Computed values

With HSE06, we obtain for H vacancy in rock-salt RbH (Fm-3m) a transition level above valence band (+1/0) of 2.56 eV and a transition level below conduction band (+1/0) of 1.35 eV.